First-principles data

compound & symmetry & functional & result \\
\hline
MgBe7Si8N16 & P1 & HSE06 & E_form -1.3 eV per atom \\
manganese iron nickel boride (Mn2FeNiB4) & P-1 & r²SCAN & maximum local moment m_max 2.21 Bohr magnetons; μ0M 0.00 T; magnitude of the spin polarisation P at the Fermi energy 0.00 %; energy of the lowest non-ferromagnetic order relative to the ferromagnetic state -17.1 meV per magnetic atom \\